DFT (r2SCAN) predicts that NaFe4O2N3 (space group Cmc2_1, no. 36) has a largest atomic moment of 3.34 μB, a magnetisation of 0.00 T and a lead of parallel spins over the best other order of -694.5 meV per magnetic atom.
DFT (r2SCAN) gives ZrCo5 (space group F-43m, no. 216) a largest atomic moment of 1.92 μB, a magnetisation of 1.18 T, a size of the spin polarisation at Fermi level of 56 % and a lead of parallel spins over the best other order of 109 meV per magnetic atom.
r2SCAN+U gives Lu3Ni2TaO9 (space group Cc, no. 9) a largest atomic moment of 1.67 μB, a magnetisation of 0.00 T and a lead of parallel spins over the best other order of -12 meV per magnetic atom.
DFT (r2SCAN) predicts that Nb2O2F3 (space group C2/c, no. 15) (remark: the magnetic order is undecided) has a largest atomic moment of 0.21 μB, a magnetisation of 0.00 T and a lead of parallel spins over the best other order of -1 meV per magnetic atom.